compound, case, functional, remark, result
"Hf(OEt)4 adsorbed on Si(100)-(2×1), with one OH and one H on each dimer, and every OH on the same side of the row", "molecular adsorbate, areal density 0.42 nm⁻²", r2SCAN+rVV10, "partly dissociated, with a bond stretched by over 18%; a bond of the surface opens", "shortest Hf(adsorbate)-O(surface) bond length 2.07 Å; shortest O(adsorbate)-Si(surface) bond length 1.72 Å; closest H···O hydrogen-bonding contact, surface O-H as donor 1.75 Å; largest Hf-O bond length change upon adsorption 0.456 Å; largest C-O bond length change upon adsorption 0.067 Å; largest change in C-C bond length on adsorption -0.013 Å"
"Hf(OiPr)4 adsorbed on dried amorphous SiO2, with strained, exposed Si and 1.4 free OH per nm²", "molecular adsorbate, areal density 0.34 nm⁻²", r2SCAN+rVV10, "one small patch, and a learned potential made the glass; the surface is metastable, as it has a lower form; at best metastable, as a reacted form is lower in r2SCAN+rVV10", shortest Hf(adsorbate)-O(surface) bond length 2.08 Å; shortest O(adsorbate)-Si(surface) bond length 1.75 Å; largest Hf-O bond length change upon adsorption 0.245 Å; largest C-O bond length change upon adsorption 0.066 Å
HfF4 adsorbed on amorphous Al2O3 with 7.2 OH per nm², "coverage 0.90 per nm², intact", r2SCAN+rVV10, "one small patch, and a learned potential made the glass; the surface is metastable, as it has a lower form; a bond of the surface opens", shortest Hf(adsorbate)-O(surface) bond length 2.29 Å; shortest F(adsorbate)-Al(surface) bond length 1.80 Å; largest Hf-F bond length change upon adsorption 0.315 Å
"HfBr4 adsorbed on TiN(111) whose next N layer is made up entirely of O, with one H per three O, attached to O", "molecular adsorbate, areal density 1.08 nm⁻²", rev-vdW-DF2, an idealized termination, shortest Hf(adsorbate)-O(surface) bond length 2.03 Å